With r2SCAN+rVV10, we obtain for Ag1 Br4 Cd1 in P2/m an electron effective mass along b of 1.8 m_0, an electron effective mass at 8° from the normal to the bc plane of 22 m_0 and an effective electron mass at 8° to the c direction of 48 m_0.

With r2SCAN+rVV10, we obtain for KAgPuSe3 in Cmcm an electron effective mass along the a axis of 3.9 m_0 and a conduction-band effective mass along c of 10 m_0.

With DFT (r2SCAN), we obtain for C6 Co1 N6 Na1 Rb2 in P2<sub>1</sub>/c an effective electron mass at 9° to the a direction of 22 m_0 and an electron effective mass along b of 29 m_0.

With r2SCAN+rVV10, we obtain for In3 Sc2 Se6 Tm1 in C2/m an electron effective mass along b of 0.72 m_0, an effective electron mass at 2° to the a direction of 0.73 m_0 and a m<sub>e</sub>* (2° from c*) of 5.6 m_0.

With DFT (r2SCAN), we obtain for Ca3 Pb1 S4 in Pmmm an electron effective mass along the a axis of 0.43 m_0, a conduction-band effective mass along c of 0.46 m_0 and an electron effective mass along b of 0.78 m_0.

With DFT (r2SCAN), we obtain for BaSnSi2O6 in Cmcm an electron effective mass along the a axis of 0.61 m_0, a conduction-band effective mass along c of 0.68 m_0 and an electron effective mass along b of 1.8 m_0.

With r2SCAN+rVV10, we obtain for NaAuThSe3 in Cmcm an electron effective mass along the a axis of 0.23 m_0, an electron effective mass along b of 0.26 m_0 and a conduction-band effective mass along c of 0.34 m_0.

Calculations on I4 Li1 Pu1 in P2/m with r2SCAN+rVV10 yield an electron effective mass along b of 44 m_0.

With r2SCAN+rVV10, we obtain for SnGe7Te8 in R3m an electron effective mass in the ab plane of 0.45 m_0 and a conduction-band effective mass along c of 0.11 m_0.

Calculations on C<sub>2</sub>H<sub>3</sub>CdCl<sub>2</sub>N<sub>3</sub>S in P2<sub>1</sub>/c with r2SCAN+rVV10 yield an electron effective mass along b of 10 m_0 and an electron effective mass m<sub>e</sub>* at 21° to [101] of 24 m_0.

Calculations on Be1 H6 Ir1 K1 in P312 with DFT (r2SCAN) yield an electron effective mass in the ab plane of 0.72 m_0 and a conduction-band effective mass along c of 1.4 m_0.

Calculations on Fr3Ag2F9 in P-3m1 with DFT (r2SCAN) yield an electron effective mass in the ab plane of 3.0 m_0.

Calculations on Ca1 F5 Pd1 in C2/c with DFT (r2SCAN) yield an electron effective mass along b of 1.4 m_0, an electron effective mass at 7° from the normal to the bc plane of 5.4 m_0 and an effective electron mass at 7° to the c direction of 9.2 m_0.

Calculations on Fr1 Li1 Se2 Zn1 in I-4m2 with r2SCAN+rVV10 yield an electron effective mass in the ab plane of 0.19 m_0 and a conduction-band effective mass along c of 0.23 m_0.

Calculations on La2I3Cl3 in P-6 with r2SCAN+rVV10 yield an electron effective mass in the ab plane of 4.5 m_0 and a conduction-band effective mass along c of 7.5 m_0.

With r2SCAN+rVV10, we obtain for C17H14BrNO4 in P-1 an electron effective mass m<sub>e</sub>* at 20° to [11−1] of 6.8 m_0, an electron effective mass m<sub>e</sub>* at 17° to [111] of 19 m_0 and an electron effective mass m<sub>e</sub>* at 12° to [1−1−1] of 32 m_0.

With DFT (r2SCAN), we obtain for Ba5 Dy8 O21 Zn4 in I4/m an electron effective mass in the ab plane of 5.8 m_0 and a conduction-band effective mass along c of 1.0 m_0.

With r2SCAN+U, we obtain for B1 Cr1 O4 Sn1 in Pnma a conduction-band effective mass along c of 1.2 m_0, an electron effective mass along the a axis of 1.6 m_0 and an electron effective mass along b of 1.6 m_0.

With r2SCAN+U+rVV10, we obtain for Br6 K2 Ti1 Tl1 in P-1 an effective electron mass at 11° to the a direction of 2.0 m_0, an electron effective mass m<sub>e</sub>* at 7° to [1−1−1] of 3.6 m_0 and an electron effective mass m<sub>e</sub>* at 12° to [01−1] of 6.5 m_0.

With DFT (r2SCAN), we obtain for potassium hexafluororhodate(IV) (K<sub>2</sub>RhF<sub>6</sub>) in P-3m1 an electron effective mass in the ab plane of 8.8 m_0.

With r2SCAN+rVV10, we obtain for C18H14FNO2 in P-1 an effective electron mass at 8° to the a direction of 4.0 m_0 and an electron effective mass m<sub>e</sub>* at 24° to [011] of 12 m_0.

With r2SCAN+rVV10, we obtain for B1 Rb3 S3 in P2<sub>1</sub>/c an electron effective mass along b of 2.3 m_0, an effective electron mass at 3° to the a direction of 3.4 m_0 and a m<sub>e</sub>* (3° from c*) of 11 m_0.

With r2SCAN+rVV10, we obtain for Cs3 K2 P4 in C2/m an effective electron mass at 2° to the c direction of 0.41 m_0, an electron effective mass along b of 2.8 m_0 and an electron effective mass at 2° from the normal to the bc plane of 3.3 m_0.

Calculations on H6 Mg2 Ra1 in P4/mmm with DFT (r2SCAN) yield an electron effective mass in the ab plane of 0.37 m_0 and a conduction-band effective mass along c of 0.50 m_0.